Relaxed structures from a DFT study of one Zr atom on free-standing monolayer 1H-MoS2 with Re in place of one Mo

They can include metastable forms and reference structures, such as a clean host or a free molecule. Learned potentials proposed many of the starting structures, and made any amorphous part.

A slab (Mo26ReS54Zr, net moment 1 μB), relaxed in r2SCAN+rVV10:
82
Lattice="14.2758 8.2421 0 -14.2758 8.2421 0 0 0 17" pbc="T T F"
S 3.17 1.846 6.186
S -0.001 1.853 6.164
S -7.936 4.585 6.19
S -4.763 4.591 6.189
S -1.588 4.588 6.188
S 1.582 4.584 6.193
S 4.762 4.589 6.206
S -9.516 7.333 6.18
S -6.344 7.348 6.197
S -3.177 7.345 6.208
S -0.012 7.345 6.201
S 3.161 7.331 6.198
S 6.338 7.329 6.214
S -7.926 10.089 6.209
S -4.743 10.112 6.241
S -1.603 10.105 6.241
S 1.566 10.095 6.213
S 4.747 10.08 6.2
S 7.916 10.076 6.195
S 11.102 10.071 6.221
S -6.324 12.831 6.246
S 3.153 12.827 6.2
S 1.588 15.545 6.166
S 9.507 7.304 6.261
S -0.077 12.876 6.319
S 12.667 7.326 6.354
S -3.101 12.895 6.362
Re 0.052 0.042 7.643
Mo -1.558 2.748 7.74
Mo 1.573 2.746 7.745
Mo -4.786 2.763 7.747
Mo -9.522 5.503 7.742
Mo -6.352 5.51 7.745
Mo -3.177 5.501 7.75
Mo -0.002 5.505 7.747
Mo -11.11 8.245 7.726
Mo 4.75 2.753 7.755
Mo 3.163 5.496 7.756
Mo 6.336 5.498 7.777
Mo 9.504 5.487 7.842
Mo -7.942 8.249 7.752
Mo 1.58 8.248 7.757
Mo 4.741 8.248 7.758
Mo -4.765 8.253 7.769
Mo -1.592 8.251 7.773
Mo 7.905 8.274 7.773
Mo 11.052 8.267 7.802
Mo -6.355 10.993 7.79
Mo -3.168 10.995 7.833
Mo -0.003 10.981 7.801
Mo 3.168 11 7.76
Mo 6.336 11 7.755
Mo 1.593 13.745 7.78
Mo -1.539 13.825 8.018
S -0.031 1.749 9.287
S 3.157 1.826 9.297
S -7.938 4.597 9.301
S -4.771 4.596 9.302
S -1.58 4.585 9.293
S 1.571 4.571 9.307
S 4.738 4.578 9.319
S -9.54 7.333 9.298
S -6.36 7.331 9.311
S -3.179 7.321 9.318
S 0 7.325 9.314
S 3.158 7.325 9.313
S 6.313 7.341 9.321
S -12.747 7.371 9.263
S -7.958 10.067 9.321
S 1.604 10.063 9.328
S 4.751 10.083 9.312
S 7.916 10.106 9.324
S 3.19 12.833 9.317
S -3.158 1.893 9.36
S 7.889 4.564 9.36
S 9.462 7.337 9.359
S -4.78 10.062 9.352
S -1.58 10.057 9.362
S -3.2 12.797 9.418
S 0.101 12.754 9.393
S -1.307 14.988 10.449
Zr 11.262 8.168 10.836

A slab (Mo26ReS54Zr, net moment 3 μB), relaxed in r2SCAN+rVV10:
82
Lattice="14.2758 8.2421 0 -14.2758 8.2421 0 0 0 17" pbc="T T F"
S -3.182 1.836 6.175
S 3.18 1.836 6.175
S -7.94 4.584 6.162
S -4.763 4.579 6.161
S -1.587 4.57 6.17
S 1.585 4.57 6.17
S 4.76 4.578 6.162
S 7.938 4.584 6.163
S -9.527 7.331 6.17
S -6.348 7.327 6.155
S -3.173 7.325 6.154
S -0.001 7.317 6.161
S 3.171 7.324 6.155
S 6.346 7.327 6.155
S 9.524 7.33 6.17
S -7.931 10.076 6.162
S -4.758 10.075 6.155
S -1.586 10.072 6.162
S 1.583 10.072 6.161
S 4.756 10.075 6.155
S 7.929 10.076 6.162
S -3.166 12.826 6.171
S -0.001 12.812 6.175
S 3.163 12.826 6.17
S -0.001 1.798 6.251
S -12.721 7.344 6.251
S 12.718 7.343 6.252
Mo -4.77 2.753 7.728
Mo -1.629 2.759 7.741
Mo 1.626 2.76 7.741
Mo 4.767 2.753 7.728
Mo -9.52 5.496 7.728
Mo -6.349 5.498 7.714
Mo -3.176 5.5 7.716
Mo -0.001 5.493 7.728
Mo 3.173 5.5 7.717
Mo 6.346 5.498 7.714
Mo 9.518 5.496 7.729
Mo -7.927 8.242 7.717
Mo -4.76 8.242 7.71
Mo -1.589 8.238 7.714
Mo 1.587 8.238 7.714
Mo 4.757 8.242 7.71
Mo 7.924 8.241 7.717
Mo -11.074 8.271 7.742
Mo 11.071 8.271 7.742
Mo -6.342 10.99 7.714
Mo -3.177 10.985 7.717
Mo -0.001 10.978 7.728
Mo 3.174 10.985 7.717
Mo 6.339 10.99 7.714
Mo -1.577 13.695 7.742
Mo 1.574 13.696 7.742
Re -0.002 0.001 7.766
S -3.204 1.849 9.305
S 3.201 1.849 9.305
S -7.929 4.577 9.272
S -4.768 4.591 9.274
S -1.6 4.6 9.286
S 1.597 4.6 9.286
S 4.765 4.591 9.275
S 7.927 4.577 9.273
S -9.494 7.326 9.286
S -6.341 7.327 9.27
S -3.177 7.33 9.27
S -0.001 7.329 9.272
S 3.175 7.33 9.27
S 6.338 7.327 9.27
S 9.492 7.326 9.287
S -7.918 10.074 9.275
S -4.761 10.069 9.27
S -1.593 10.061 9.275
S 1.592 10.061 9.274
S 4.759 10.069 9.27
S 7.915 10.075 9.275
S -3.185 12.8 9.287
S -0.001 12.785 9.306
S 3.183 12.8 9.286
S -0.002 1.934 9.409
S -12.602 7.274 9.41
S 12.6 7.275 9.409
Zr -0.001 0.001 10.846

A slab (Mo26ReS54Zr, net moment 1 μB), relaxed in r2SCAN+rVV10:
82
Lattice="14.2758 8.2421 0 -14.2758 8.2421 0 0 0 17" pbc="T T F"
S -0.017 1.777 5.635
S -1.606 4.62 5.644
S 3.147 1.824 5.692
S -4.786 4.57 5.726
S 1.566 4.556 5.685
S 4.735 4.567 5.727
S 7.906 4.564 5.739
S -9.524 7.317 5.722
S -6.361 7.319 5.741
S -3.197 7.32 5.733
S -0.017 7.334 5.713
S 3.15 7.312 5.729
S 6.316 7.316 5.736
S 9.481 7.308 5.716
S 11.037 10.046 5.655
S -7.953 10.065 5.734
S -4.78 10.063 5.747
S -1.611 10.066 5.736
S 1.566 10.07 5.733
S 4.733 10.064 5.741
S 7.902 10.072 5.732
S -3.189 12.806 5.736
S -0.028 12.805 5.719
S 3.155 12.81 5.726
S 6.325 12.811 5.738
S -1.636 15.536 5.669
S 1.61 15.548 5.662
Mo -1.595 2.759 7.114
Re -0.014 16.432 7.129
Mo 1.502 2.713 7.22
Mo -0.017 5.476 7.241
Mo 11.088 8.238 7.233
Mo 4.717 2.735 7.274
Mo -6.363 5.485 7.293
Mo -3.18 5.47 7.268
Mo 3.135 5.465 7.271
Mo 6.317 5.483 7.29
Mo 9.499 5.487 7.287
Mo -11.131 8.244 7.252
Mo -7.954 8.235 7.29
Mo -4.775 8.228 7.3
Mo -1.604 8.229 7.284
Mo 1.564 8.232 7.282
Mo 4.73 8.229 7.293
Mo 7.912 8.236 7.284
Mo -6.371 10.978 7.298
Mo -3.191 10.982 7.299
Mo -0.021 10.983 7.288
Mo 3.146 10.988 7.293
Mo 6.321 10.981 7.296
Mo 9.503 10.987 7.274
Mo -1.595 13.737 7.277
Mo 1.559 13.744 7.258
Mo 4.735 13.733 7.285
S -3.107 1.831 8.803
S 3.069 1.827 8.809
S -1.541 4.484 8.789
S 1.515 4.502 8.809
S -4.763 4.568 8.835
S 4.715 4.559 8.837
S 7.908 4.573 8.848
S -9.557 7.331 8.83
S -3.178 7.292 8.841
S -0.017 7.293 8.823
S 3.137 7.294 8.839
S 6.323 7.317 8.846
S 9.518 7.331 8.821
S -12.764 7.401 8.775
S 12.725 7.406 8.795
S -7.977 10.066 8.846
S -1.602 10.059 8.848
S 1.563 10.062 8.845
S 7.922 10.068 8.84
S -3.181 12.826 8.842
S -0.011 12.825 8.833
S 3.134 12.837 8.837
S 6.319 12.817 8.849
S -6.368 7.317 8.851
S -4.78 10.063 8.855
S 4.73 10.064 8.85
Zr -0.512 1.554 9.5
S 0.625 2.02 11.365

A slab (Mo26ReS54Zr, net moment 1 μB), relaxed in r2SCAN+rVV10:
82
Lattice="14.2758 8.2421 0 -14.2758 8.2421 0 0 0 17" pbc="T T F"
S -0.003 1.917 6.025
S -3.206 12.796 6.049
S -3.169 1.842 6.079
S 3.165 1.84 6.078
S -4.766 4.581 6.083
S -1.595 4.602 6.082
S 1.589 4.601 6.083
S 4.759 4.582 6.082
S 7.929 4.578 6.087
S -9.54 7.328 6.083
S -6.363 7.324 6.083
S -3.188 7.329 6.083
S -0.003 7.333 6.084
S 3.183 7.328 6.084
S 6.358 7.326 6.084
S 9.536 7.33 6.085
S -7.943 10.072 6.084
S -4.779 10.066 6.082
S -1.6 10.058 6.088
S 1.597 10.057 6.089
S 4.77 10.066 6.083
S 7.937 10.072 6.087
S 0 12.767 6.069
S 3.192 12.799 6.057
S 6.338 12.821 6.089
S -1.527 15.566 6.128
S 1.527 15.57 6.125
Re 0 0.202 7.605
Mo -4.753 2.752 7.64
Mo -1.574 2.773 7.635
Mo 1.568 2.77 7.635
Mo 4.748 2.753 7.639
Mo -6.352 5.496 7.64
Mo -3.183 5.503 7.638
Mo -0.004 5.509 7.639
Mo 3.177 5.502 7.639
Mo 6.346 5.495 7.64
Mo -7.947 8.24 7.64
Mo -4.778 8.24 7.64
Mo -1.599 8.233 7.641
Mo 1.593 8.232 7.641
Mo 4.771 8.24 7.641
Mo 7.944 8.239 7.641
Mo -11.107 8.26 7.638
Mo 11.107 8.263 7.634
Mo -6.357 10.986 7.64
Mo -3.2 10.988 7.637
Mo 0 10.95 7.646
Mo 3.193 10.987 7.641
Mo 6.347 10.985 7.641
Mo -1.624 13.626 7.605
Mo 1.61 13.641 7.608
Mo -4.75 13.73 7.641
Mo 4.741 13.733 7.643
S -1.489 15.546 9.135
S 1.503 15.577 9.121
S -3.169 1.843 9.194
S 3.165 1.845 9.194
S -0.004 1.897 9.231
S -4.765 4.582 9.196
S -1.594 4.598 9.193
S 1.588 4.597 9.192
S 4.759 4.582 9.196
S 7.929 4.578 9.192
S -9.539 7.33 9.197
S -6.362 7.324 9.196
S -3.189 7.327 9.196
S -0.004 7.33 9.196
S 3.183 7.325 9.197
S 6.358 7.325 9.196
S 9.538 7.331 9.193
S -7.943 10.073 9.194
S -4.777 10.067 9.196
S -1.61 10.051 9.193
S 1.605 10.053 9.195
S 4.771 10.066 9.2
S 7.938 10.072 9.194
S -3.193 12.805 9.215
S -0.011 12.779 9.181
S 3.179 12.808 9.213
S 6.34 12.821 9.194
Zr 0.139 14.597 10.975

A slab (Mo26ReS54Zr, net moment 1 μB), relaxed in r2SCAN+rVV10:
82
Lattice="14.2758 8.2421 0 -14.2758 8.2421 0 0 0 17" pbc="T T F"
S -1.948 15.338 6.736
S 1.541 4.918 6.806
S 0.05 1.921 6.912
S 3.056 2.059 6.882
S -4.743 4.535 6.941
S -1.604 4.596 6.926
S 4.719 4.609 6.921
S -9.293 7.129 6.888
S 9.366 7.247 6.911
S -12.581 7.28 6.933
S -3.177 7.309 6.932
S 6.282 7.306 6.921
S -0.051 7.434 6.923
S 3.161 7.436 6.919
S -7.974 10 6.945
S -4.821 10.003 6.93
S 7.929 10.015 6.934
S 11.068 10.024 6.926
S -1.638 10.08 6.933
S 1.567 10.105 6.941
S 4.764 10.076 6.941
S -3.304 12.701 6.914
S 6.418 12.714 6.95
S -6.426 12.755 6.927
S -0.043 12.793 6.946
S -6.293 7.253 6.957
S 3.206 12.777 6.968
Mo 1.577 3.302 8.439
Re -12.601 9.142 8.421
Zr -0.49 16.172 8.447
Mo -1.634 2.751 8.461
Mo 4.754 2.764 8.463
Mo -6.303 5.42 8.517
Mo -3.17 5.484 8.494
Mo 6.287 5.481 8.483
Mo -0.037 5.626 8.483
Mo 3.147 5.63 8.476
Mo -7.856 8.146 8.537
Mo -4.746 8.191 8.504
Mo 7.854 8.181 8.489
Mo 10.916 8.164 8.471
Mo -1.627 8.273 8.496
Mo 1.557 8.298 8.495
Mo 4.743 8.266 8.496
Mo -6.401 10.924 8.491
Mo -3.264 10.924 8.492
Mo 6.378 10.918 8.51
Mo 9.517 10.938 8.491
Mo -0.042 10.984 8.496
Mo 3.178 10.968 8.511
Mo -1.742 13.585 8.481
Mo 4.879 13.591 8.545
Mo -4.857 13.663 8.483
Mo 1.577 13.652 8.502
Mo -10.631 7.807 8.605
S 0.082 1.911 9.959
S 3.14 1.871 10
S -1.589 4.572 10.031
S 4.707 4.589 10.024
S -7.978 10.039 10.044
S 11.095 10.014 10.02
S -6.425 12.764 10.043
S -0.062 12.796 10.04
S 1.602 15.535 10.022
S -4.72 4.52 10.061
S 1.564 4.874 10.13
S 9.382 7.247 10.051
S -6.263 7.255 10.081
S -3.166 7.303 10.064
S 6.286 7.294 10.058
S -0.047 7.417 10.061
S 3.159 7.415 10.059
S -4.82 10.015 10.062
S 7.948 10 10.059
S -1.641 10.081 10.057
S 1.556 10.094 10.061
S 4.765 10.059 10.073
S -3.303 12.714 10.057
S 6.44 12.689 10.1
S 3.175 12.765 10.074
S -1.929 15.359 10.191
S -9.23 7.1 10.264

A slab (Mo26ReS54Zr, net moment 1 μB), relaxed in r2SCAN+rVV10:
82
Lattice="14.2758 8.2421 0 -14.2758 8.2421 0 0 0 17" pbc="T T F"
S 3.157 1.823 6.398
S -4.752 4.547 6.418
S -1.607 4.568 6.428
S 1.579 4.613 6.371
S 4.76 4.578 6.366
S 7.956 4.594 6.401
S -9.497 7.305 6.376
S -6.33 7.31 6.368
S -3.167 7.32 6.389
S -0.009 7.336 6.389
S 6.359 7.331 6.383
S 3.168 7.352 6.365
S -7.933 10.075 6.367
S -4.751 10.082 6.382
S -1.58 10.089 6.421
S 1.563 10.097 6.416
S 4.757 10.085 6.389
S 7.949 10.074 6.423
S 3.151 12.812 6.43
S 6.346 12.811 6.392
S -0.049 1.898 6.462
S 9.585 7.346 6.507
S 11.108 10.018 6.537
S -3.124 12.868 6.505
S -0.047 12.851 6.535
S 1.613 15.496 6.468
S 12.852 7.419 6.83
Mo 4.759 2.748 7.928
Mo -6.343 5.492 7.946
Mo 3.179 5.522 7.917
Mo 6.337 5.492 7.933
Mo -7.907 8.235 7.921
Mo -4.76 8.238 7.931
Mo 1.585 8.247 7.943
Mo 4.756 8.245 7.93
Mo -6.353 10.984 7.934
Re 0.364 0.218 8.022
Mo 1.577 2.823 7.951
Mo -3.182 5.509 7.969
Mo -0.001 5.518 7.954
Mo 9.495 5.482 8.022
Mo -11.049 8.199 7.957
Mo -1.591 8.242 7.955
Mo 7.905 8.242 7.979
Mo -3.188 10.966 7.977
Mo -0.009 10.972 8.017
Mo 3.179 10.976 7.969
Mo 6.343 10.987 7.957
Mo 9.499 10.991 8.019
Mo 4.774 13.726 7.958
Mo -1.635 2.805 8.05
Mo 1.607 13.663 8.051
Mo 11.056 8.245 8.172
Mo -1.608 13.689 8.17
S 3.189 1.845 9.496
S 7.879 4.549 9.518
S -7.92 4.577 9.51
S -4.778 4.609 9.534
S 1.617 4.645 9.498
S 4.748 4.579 9.477
S -9.449 7.322 9.502
S -6.338 7.328 9.49
S -3.187 7.344 9.507
S 0.004 7.339 9.507
S 3.178 7.334 9.487
S 6.305 7.311 9.501
S -4.793 10.046 9.501
S -1.608 10.038 9.54
S 1.602 10.042 9.532
S -7.938 10.067 9.479
S 4.765 10.053 9.508
S 7.89 10.073 9.543
S -3.221 1.882 9.637
S -1.599 4.667 9.553
S 9.371 7.304 9.598
S -3.266 12.703 9.597
S 0.017 12.749 9.635
S 3.239 12.767 9.555
S 0.01 2.087 9.675
S -12.475 7.207 9.68
S -2.139 15.244 10.108
Zr 14.088 8.142 10.635

A slab (Mo26ReS54Zr, net moment 1 μB), relaxed in r2SCAN+rVV10:
82
Lattice="14.2758 8.2421 0 -14.2758 8.2421 0 0 0 17" pbc="T T F"
S 12.316 7.122 6.737
S -9.24 7.11 6.805
S 0.021 1.942 6.933
S -4.734 4.54 6.941
S 7.84 4.535 6.926
S 4.68 4.572 6.944
S 1.533 4.865 6.887
S -12.581 7.318 6.911
S -6.249 7.255 6.918
S -3.16 7.323 6.941
S 6.258 7.301 6.929
S 9.353 7.266 6.913
S -0.05 7.436 6.95
S -10.958 9.852 6.881
S -7.918 10.018 6.92
S -4.801 10.022 6.921
S 7.917 10.019 6.933
S 11.064 10.043 6.946
S -1.632 10.095 6.934
S 1.563 10.103 6.941
S 4.748 10.072 6.932
S -3.311 12.724 6.91
S 6.419 12.716 6.923
S -0.055 12.809 6.926
S 3.185 12.79 6.925
S -1.601 4.623 6.968
S 3.141 7.401 6.956
Re 1.624 0.994 8.42
Mo -10.621 7.95 8.438
Zr 13.767 7.967 8.448
Mo -1.658 2.775 8.502
Mo -6.305 5.435 8.494
Mo 9.41 5.44 8.482
Mo -3.182 5.504 8.511
Mo 6.266 5.472 8.49
Mo 3.133 5.6 8.536
Mo -0.059 5.665 8.544
Mo -7.82 8.146 8.475
Mo -4.739 8.209 8.495
Mo 7.835 8.189 8.492
Mo 10.9 8.177 8.481
Mo -1.625 8.3 8.51
Mo 1.549 8.309 8.517
Mo 4.727 8.272 8.503
Mo -6.379 10.94 8.482
Mo -3.257 10.947 8.489
Mo 6.358 10.932 8.495
Mo 9.497 10.949 8.496
Mo -9.498 10.97 8.461
Mo -0.038 11.009 8.49
Mo 3.171 10.991 8.493
Mo -1.742 13.607 8.471
Mo 4.86 13.633 8.482
Mo 1.571 13.687 8.46
Mo 1.451 3.367 8.604
S -0.015 1.854 10.021
S 4.711 4.548 10.043
S 7.848 4.531 10.042
S -12.574 7.351 9.958
S -11.079 10.018 9.999
S -7.941 10.017 10.023
S 11.057 10.026 10.04
S -0.049 12.836 10.02
S 3.171 12.816 10.03
S -4.75 4.536 10.061
S -1.626 4.603 10.074
S -9.267 7.153 10.129
S -6.268 7.264 10.059
S -3.175 7.332 10.073
S 6.269 7.295 10.061
S 9.365 7.26 10.057
S 3.158 7.426 10.081
S -0.06 7.468 10.1
S -4.809 10.033 10.057
S 7.916 10.016 10.056
S -1.635 10.119 10.059
S 1.561 10.13 10.06
S 4.748 10.084 10.063
S -3.302 12.737 10.05
S 6.406 12.728 10.06
S 12.343 7.128 10.192
S 1.541 4.934 10.263

A slab (Mo26ReS54Zr, net moment 1 μB), relaxed in r2SCAN+rVV10:
82
Lattice="14.2758 8.2421 0 -14.2758 8.2421 0 0 0 17" pbc="T T F"
S -3.213 12.786 5.641
S -1.544 15.584 5.633
S -0.009 1.865 5.661
S -4.755 4.567 5.731
S -1.589 4.58 5.72
S 1.589 4.572 5.724
S 4.757 4.566 5.731
S -9.51 7.322 5.732
S -6.339 7.316 5.744
S -3.172 7.319 5.738
S 0.004 7.316 5.735
S 3.178 7.311 5.738
S 6.354 7.316 5.726
S 9.533 7.323 5.682
S -11.091 10.06 5.716
S -7.927 10.058 5.733
S -4.755 10.058 5.73
S -1.58 10.057 5.722
S 1.588 10.051 5.728
S 4.767 10.056 5.733
S 7.939 10.062 5.724
S 11.108 10.059 5.69
S -6.358 12.805 5.71
S 0.043 12.78 5.651
S 3.193 12.801 5.712
S 6.356 12.81 5.736
S 1.625 15.544 5.666
Re -14.237 8.258 7.128
Mo -1.606 13.725 7.11
Mo 11.16 8.19 7.217
Mo -4.748 13.735 7.238
Mo 1.584 13.729 7.229
Mo -1.59 2.725 7.251
Mo 1.579 2.723 7.256
Mo -6.336 5.48 7.296
Mo -3.169 5.481 7.288
Mo 0.001 5.479 7.283
Mo 3.172 5.475 7.29
Mo 6.35 5.483 7.279
Mo -11.113 8.237 7.274
Mo -7.93 8.233 7.296
Mo -4.753 8.238 7.297
Mo -1.583 8.234 7.291
Mo 1.591 8.228 7.293
Mo 4.77 8.227 7.29
Mo 7.96 8.227 7.268
Mo -9.516 10.976 7.286
Mo -6.339 10.983 7.281
Mo -3.161 10.998 7.265
Mo -0.005 10.981 7.27
Mo 3.173 10.978 7.281
Mo 6.354 10.974 7.287
Mo 9.533 10.963 7.271
Mo 4.76 13.728 7.283
S -0.042 1.732 8.772
S -4.744 4.546 8.843
S -1.585 4.544 8.828
S 1.577 4.54 8.835
S 4.766 4.567 8.842
S -9.532 7.318 8.839
S -3.167 7.314 8.849
S 0.002 7.309 8.846
S 3.181 7.309 8.847
S 6.376 7.314 8.836
S 9.604 7.306 8.807
S 7.955 10.049 8.834
S 11.143 9.99 8.807
S -11.115 10.064 8.83
S -7.924 10.07 8.846
S -4.74 10.089 8.838
S -1.588 10.078 8.832
S 1.581 10.072 8.836
S 4.763 10.062 8.842
S -6.322 12.826 8.82
S 3.153 12.822 8.817
S 6.346 12.807 8.845
S -3.127 12.911 8.786
S -0.046 12.88 8.799
S 1.486 15.561 8.792
S -6.339 7.316 8.852
Zr -1.106 15.262 9.497
S 12.212 7.781 11.367

A slab (Mo26ReS54Zr, net moment 1 μB), relaxed in r2SCAN+rVV10:
82
Lattice="14.2758 8.2421 0 -14.2758 8.2421 0 0 0 17" pbc="T T F"
S -12.44 7.197 6.375
S -9.317 7.261 6.396
S 3.183 1.894 6.474
S 4.723 4.641 6.507
S -6.217 7.283 6.49
S -7.886 10.101 6.461
S 6.418 12.773 6.518
S -0.065 1.957 6.551
S -4.685 4.518 6.613
S 7.926 4.615 6.581
S 1.554 4.656 6.557
S -3.094 7.321 6.612
S -0.016 7.365 6.645
S 3.103 7.396 6.578
S 6.3 7.353 6.553
S -4.716 10.079 6.57
S 4.726 10.096 6.579
S 7.958 10.067 6.612
S 3.185 12.791 6.575
S -1.591 4.554 6.664
S -1.548 10.152 6.716
S 1.492 10.168 6.685
S 9.553 7.337 6.776
S 11.108 9.948 6.801
S -3.199 12.877 6.764
S -0.145 12.977 6.892
S -1.402 15.657 7.457
Mo -10.85 8.195 7.94
Re -13.536 8.502 7.909
Mo 4.78 2.774 8.014
Mo -7.819 8.231 7.994
Mo 1.582 2.842 8.102
Mo -9.421 5.483 8.053
Mo -6.298 5.48 8.092
Mo 3.146 5.538 8.108
Mo 6.284 5.506 8.097
Mo -4.725 8.222 8.108
Mo 4.711 8.262 8.122
Mo -6.364 10.979 8.083
Mo 6.346 10.991 8.124
Mo -3.15 5.498 8.191
Mo 0.006 5.514 8.188
Mo 7.821 8.244 8.168
Mo -1.576 8.269 8.218
Mo 1.561 8.29 8.194
Mo -3.232 10.957 8.227
Mo 3.172 11.013 8.17
Mo 9.5 10.979 8.234
Mo 1.747 13.808 8.188
Mo -1.631 2.766 8.265
Mo 9.4 5.456 8.266
Mo -0.017 11.075 8.325
Mo 10.917 8.225 8.546
Mo -1.859 13.624 8.584
S -11.026 10.072 9.542
S -7.89 4.592 9.65
S 4.721 4.557 9.625
S -9.327 7.334 9.565
S -6.318 7.319 9.624
S -7.949 10.047 9.578
S 0.031 1.804 9.739
S 7.767 4.511 9.703
S -4.778 4.613 9.727
S 1.621 4.604 9.71
S -3.184 7.338 9.731
S 3.159 7.342 9.699
S 6.227 7.308 9.688
S -12.201 7.371 9.676
S -4.854 10.004 9.691
S 4.76 10.081 9.692
S 7.855 10.081 9.733
S 3.309 12.844 9.698
S -1.574 4.62 9.779
S 0.007 7.341 9.759
S 9.158 7.284 9.841
S -1.618 10.079 9.809
S 1.611 10.111 9.783
S -3.235 1.931 9.896
S -3.476 12.603 9.923
S 0.089 13.016 9.942
Zr -0.379 15.63 9.905
S 11.701 6.989 10.625

A slab (Mo26ReS54Zr, net moment 1 μB), relaxed in r2SCAN+rVV10:
82
Lattice="14.2758 8.2421 0 -14.2758 8.2421 0 0 0 17" pbc="T T F"
S 11.696 6.989 6.375
S -3.23 1.929 7.11
S -3.482 12.599 7.075
S 0.093 13.016 7.059
Zr -0.38 15.61 7.089
S -1.573 4.618 7.23
S 0.008 7.342 7.246
S 9.153 7.283 7.161
S -1.619 10.079 7.195
S 1.612 10.112 7.222
S 0.035 1.804 7.267
S 7.764 4.509 7.3
S -4.776 4.612 7.28
S 1.621 4.606 7.296
S -3.184 7.337 7.275
S 3.159 7.344 7.307
S 6.226 7.31 7.318
S -12.201 7.374 7.33
S -4.855 10.002 7.313
S 4.761 10.083 7.315
S 7.857 10.083 7.273
S 3.311 12.846 7.309
S -7.89 4.592 7.358
S 4.721 4.559 7.38
S -9.329 7.335 7.443
S -6.318 7.318 7.382
S -7.949 10.046 7.427
S -11.023 10.077 7.462
Mo -1.865 13.621 8.41
Mo 10.913 8.219 8.456
Mo -1.623 2.763 8.742
Mo 9.398 5.454 8.735
Mo -0.018 11.076 8.677
Mo -3.15 5.497 8.816
Mo 0.007 5.515 8.817
Mo 7.821 8.245 8.837
Mo -1.576 8.27 8.787
Mo 1.562 8.291 8.811
Mo -3.234 10.958 8.775
Mo 3.171 11.014 8.836
Mo 9.503 10.979 8.772
Mo 1.748 13.813 8.816
Mo 1.585 2.841 8.902
Mo -6.298 5.479 8.915
Mo 3.146 5.54 8.897
Mo 6.284 5.507 8.907
Mo -4.725 8.222 8.898
Mo 4.711 8.263 8.884
Mo -6.365 10.979 8.922
Mo 6.347 10.993 8.883
Mo 4.781 2.775 8.992
Mo -9.421 5.484 8.954
Mo -7.819 8.232 9.012
Mo -10.853 8.202 9.064
Re -13.548 8.496 9.084
S -1.407 15.65 9.547
S -0.148 12.98 10.106
S 9.552 7.334 10.228
S 11.112 9.944 10.203
S -3.198 12.879 10.236
S -1.588 4.552 10.342
S -1.549 10.154 10.287
S 1.49 10.17 10.319
S -4.684 4.516 10.394
S 7.927 4.615 10.423
S 1.556 4.656 10.447
S -3.093 7.322 10.394
S -0.015 7.367 10.361
S 3.103 7.397 10.428
S -4.715 10.08 10.435
S 4.726 10.097 10.427
S 7.96 10.067 10.393
S 3.183 12.793 10.431
S 3.184 1.899 10.533
S -0.057 1.954 10.453
S 4.723 4.643 10.498
S -6.217 7.283 10.516
S 6.3 7.354 10.452
S -7.884 10.101 10.545
S 6.418 12.774 10.489
S -12.442 7.203 10.625
S -9.32 7.264 10.608
